DFT results

Formula; Symmetry; Method; Quadratic spin-wave dispersion coefficient [meV Å²]; Exchange stiffness constant [pJ/m]
Ni6Pd2N; Fm-3m; r2SCAN; 242; 4.3